crystal; space group; functional; Θ_CW [K]
Ca2CrTaO6; P21/c; r2SCAN+U; -58